First-principles data

formula, space group, case, method, remark, result
PtZr3S6Se2, R-3m, "+1.6% uniaxial strain along [0001], other dimensions held", GFN1-xTB (tight binding), -, E_strained − E_unstrained 0.673 meV atom⁻¹; longitudinal stress in uniaxial tension (+) or compression (−) 0.630 GPa
Ga5Al2P4Sb3, R3m, -2.4% biaxial strain in the (10-10) plane, GGA-PBEsol, -, E_strained − E_unstrained 11.96 meV atom⁻¹; average in-plane stress (tensile positive) -3.359 GPa
TiVO4, I41md, +2% uniaxial strain along [100], r²SCAN, doubtful: the reference from which the result counts may be unsound, E_strained − E_unstrained 3.787 meV atom⁻¹
Ga4SbAs3, Cm, +1.5% uniaxial strain along [001], GFN1-xTB (tight binding), -, E_strained − E_unstrained 1.329 meV atom⁻¹; longitudinal stress in uniaxial tension (+) or compression (−) 1.129 GPa
Ba2InTe4, P21/m, +2% biaxial strain in the (001) plane, PET-OMAD-S (machine-learned potential), -, E_strained − E_unstrained 3.896 meV atom⁻¹; average in-plane stress (tensile positive) 0.794 GPa
CdPb4Se5, I4/mmm, -1% biaxial strain in the (110) plane, GGA-PBEsol, -, E_strained − E_unstrained 2.550 meV atom⁻¹; average in-plane stress (tensile positive) -1.541 GPa
VNiSi, Pnma, +2.25% shear strain between [001] and [100], PET-OMAD-S (machine-learned potential), -, E_strained − E_unstrained 1.834 meV atom⁻¹; shear stress τ 2.196 GPa
RhNi2Cu2Al5, P4mm, +0.5% biaxial strain in the (001) plane, r²SCAN, doubtful, E_strained − E_unstrained 0.341 meV atom⁻¹